In2PAs (space group P-4m2), +3% uniaxial strain along [100], other dimensions held | DFT-PBE | avg. NN distance rNN: 2.631 Å | shortest bond length from P to its first coordination sphere: 2.610 Å | longest P bond length in the first coordination shell: 2.634 Å
ordered WSe1.5Te0.5, atomically thin sheet, biaxial strain ε∥ = -2% | DFT-PBE | avg. NN distance rNN: 2.567 Å | thickness between the outermost atoms: 3.619 Å | shortest bond length from Te to its first coordination sphere: 2.717 Å | longest Te bond length in the first coordination shell: 2.717 Å
Pb2ZrTiO6 (space group Amm2, #38), +2% strain along [100], no Poisson relaxation | DFT (LDA) | avg. NN distance rNN: 2.029 Å | shortest bond length from Zr to its first coordination sphere: 1.972 Å | longest Zr bond length in the first coordination shell: 2.271 Å
Li2NbBiO6 (space group R3, #146), biaxially strained by -1.5% in the (0001) plane, cell otherwise fixed | DFT-PBEsol | avg. NN distance rNN: 2.001 Å | shortest bond length from Bi to its first coordination sphere: 2.057 Å | longest Bi bond length in the first coordination shell: 2.197 Å
NaScSe2O6 (space group Pnma, #62), strained +6.75% in shear between [010] and [100] | DFT-r2SCAN | avg. NN distance rNN: 1.812 Å | shortest bond length from Se to its first coordination sphere: 1.698 Å | longest Se bond length in the first coordination shell: 1.719 Å
GaInO3 (space group R3c, #161), biaxially strained by +3% in the (0001) plane, cell otherwise fixed | DFT-PBE | avg. NN distance rNN: 2.032 Å | shortest bond length from Ga to its first coordination sphere: 1.992 Å | longest Ga bond length in the first coordination shell: 2.228 Å
LuVIn (space group Fmm2, #42), biaxially strained by +1.5% in the (010) plane, cell otherwise fixed | DFT-PBEsol | avg. NN distance rNN: 2.908 Å | shortest bond length from Lu to its first coordination sphere: 2.979 Å | longest Lu bond length in the first coordination shell: 3.652 Å
PbZnSSe (space group R3m), on the lattice of PbCdSSe | DFT-PBEsol | avg. NN distance rNN: 2.600 Å | ⟨dNN⟩ (Zn site, 4-fold coordination): 2.502 Å
BiRuO3 (space group R3c, #161), biaxially strained by +1.5% in the (0001) plane, cell otherwise fixed | DFT-PBE | avg. NN distance rNN: 2.154 Å | shortest bond length from O to its first coordination sphere: 2.087 Å | longest O bond length in the first coordination shell: 2.101 Å
Mo4Cr4CN7 (space group P3m1), +2.4% biaxial strain in the (0001) plane, other dimensions held | DFT-PBE (remark: doubtful) | avg. NN distance rNN: 2.111 Å | shortest bond length from Cr to its first coordination sphere: 2.067 Å | longest Cr bond length in the first coordination shell: 2.097 Å
CdI2-type SnSe2, strained +1.5% in shear between [1-100] and [11-20] | PBE+D3(BJ) | avg. NN distance rNN: 2.722 Å | shortest bond length from Se to its first coordination sphere: 2.722 Å | longest Se bond length in the first coordination shell: 2.741 Å
ordered GaP0.875As0.125 (space group Cm, #8), constrained to the In8P7As lattice | DFT-r2SCAN | avg. NN distance rNN: 2.555 Å | ⟨dNN⟩ (Ga site, 4-fold coordination): 2.568 Å
LiPdGa2 (space group Fm-3m), on the lattice of LiPdAl2 | DFT-PBEsol | avg. NN distance rNN: 2.618 Å | ⟨dNN⟩ (Ga site, 8-fold coordination): 2.618 Å
WMo3O12 (space group Pm), +3.6% shear strain between [100] and [001] | rev-vdW-DF2 | avg. NN distance rNN: 1.778 Å | shortest bond length from O to its first coordination sphere: 1.680 Å | longest O bond length in the first coordination shell: 1.955 Å
Hg4TeSeS2 (space group Cm, #8) | DFT-r2SCAN (remark: doubtful) | avg. NN distance rNN: 2.619 Å | lattice parameter along the a axis: 16.09 Å
Cd2ZnS3 (space group I-4m2, #119), +3% strain along [100], no Poisson relaxation | DFT-r2SCAN | avg. NN distance rNN: 2.471 Å | shortest bond length from Cd to its first coordination sphere: 2.553 Å | longest Cd bond length in the first coordination shell: 2.563 Å
VO2 (space group Pmc21), +4.5% biaxial strain in the (001) plane, other dimensions held | DFT-PBE (remark: not the ground state) | avg. NN distance rNN: 1.843 Å | shortest bond length from V to its first coordination sphere: 1.778 Å | longest V bond length in the first coordination shell: 2.125 Å
FePtNi6 (space group P4/mmm), +2.4% shear strain between [110] and [001] | DFT-PBEsol | avg. NN distance rNN: 2.451 Å | shortest bond length from Ni to its first coordination sphere: 2.431 Å | longest Ni bond length in the first coordination shell: 2.586 Å
Mn2PdCdSb2 (space group R3m, #160), constrained to the Mn2NiCdSb2 lattice | DFT-PBEsol | avg. NN distance rNN: 2.664 Å | ⟨dNN⟩ (Pd site, 8-fold coordination): 2.624 Å
KScSn2O6 (space group P4/mmm, #123), constrained to the KYSn2O6 lattice | DFT-PBEsol | avg. NN distance rNN: 2.166 Å | ⟨dNN⟩ (Sc site, 12-fold coordination): 2.667 Å
CdHgZnS3 (space group P3m1, #156), biaxially strained by +2% in the (0001) plane, cell otherwise fixed | DFT-PBE | avg. NN distance rNN: 2.494 Å | shortest bond length from Zn to its first coordination sphere: 2.362 Å | longest Zn bond length in the first coordination shell: 2.501 Å
Sn3S4Se2, atomically thin sheet | DFT-PBEsol | avg. NN distance rNN: 2.600 Å | thickness between the outermost atoms: 3.110 Å | lattice parameter along the a axis: 3.699 Å | b: 19.20 Å | ⟨dNN⟩ (Sn site, 6-fold coordination): 2.617 Å
Ag3In4Sb (space group Pm, #6), strained +2.25% in shear between [100] and [010] | DFT-PBEsol | avg. NN distance rNN: 2.803 Å | shortest bond length from Sb to its first coordination sphere: 2.803 Å | longest Sb bond length in the first coordination shell: 3.003 Å
HfSeTe, sheet, +1% biaxial strain in its plane | DFT-PBEsol | avg. NN distance rNN: 2.726 Å | thickness between the outermost atoms: 3.304 Å | shortest bond length from Te to its first coordination sphere: 2.879 Å | longest Te bond length in the first coordination shell: 2.879 Å